* In2Ga2Al3P7 [#119], uniaxially strained by -2% along [001]: DFT (PBEsol) atomic volume 21.5 Å³/atom
* YSiGeNbS8 [#119], -1% (001) biaxial strain: DFT (PBE) atomic volume 22.0 Å³/atom